DFT results

PBE+D3 predicts that an isolated sheet of La₂PI₂ in P3̄m1 (1-layer) has a work function φ of 4.3 eV. DFT-PBE predicts that a (0 1 0)-oriented surface of iridium molybdenum oxide IrMoO₅ in Amm2 (slab thickness = 9.8 Å) has a work function φ of 5.2 eV. RPBE gives a (110) surface slab of intermetallic CoFe (~8 Å thick) a work function φ of 4.5 eV. DFT-PBE predicts that a (1 0 0)-oriented surface of C54 titanium digermanide (slab thickness = 3.7 Å) has a work function φ of 4.0 eV. DFT-PBEsol predicts that an isolated sheet of niobium tin sulfide Nb₃SnS₈ has a work function φ of 5.5 eV. MS2 predicts that a (0001)-oriented surface of elemental ruthenium (slab thickness = 12.7 Å) has a work function φ of 5.1 eV. Measurements on it find a work function of 5.4 eV (hcp, single crystal, (0001) face). DFT-r2SCAN predicts that a neutral vacant Cr site in a sheet of chromium silicon tritelluride (30-site supercell) has a work function φ of 5.4 eV. DFT-PBE predicts that a (1 1 0)-oriented surface of intermetallic Nb₂CrFe in P4/mmm (slab thickness = 8.6 Å) has a work function φ of 4.4 eV. DFT-PBE predicts that a (0 0 1)-oriented surface of pyrite-type nickel disulphide in Pa3̄ (slab thickness = 8.3 Å) has a work function φ of 4.7 eV. DFT-PBEsol gives a (112̄0)-oriented surface of strontium indium aluminum antimonide SrInAl₂Sb in P3m1 (slab thickness = 9.0 Å) a work function φ of 3.3 eV. DFT (LDA) predicts that the (001) surface of rock-salt ZrN in Fm-3m (4.6 Å film) has a work function φ of 2.9 eV. Measurements on ZrN (Fm-3m) find a work function of 3.9 eV. optB88-vdW predicts that a sheet of VBr3 in R-3 (1 layer) has a work function φ of 5.6 eV.